DFT results

* Y2Rh2Si (C2/c): r2SCAN G 33 GPa, Young modulus 89 GPa
* inverse spinel NiFe2O4(110) surface (Imma): the study of adsorption in HSE06+D4 (starting from r2SCAN's structures) E_ads of OH (HSE06+D4) -0.032 eV
* ZrMoAl (Amm2): r2SCAN net magnetic moment μ 0.00 μB/atom
* La15Ni8O32 (Cm), F interstitial defect: r2SCAN+U binding energy of a single interstitial F atom 3.09 eV, change in cell volume induced by one extra fluorine atom 7.6 Å^3, change in total magnetization of the cell upon insertion of one F atom -1 μB